Simulation summary

| Crystal | System | Functional | Shortest bond from adsorbate O to surface Nb [Å] |
|---|---|---|---|
| atomic O adsorbed on clean Nb(110) | coverage of 0.81 × 10¹⁴ cm⁻² | r2SCAN+rVV10 | 2.02 |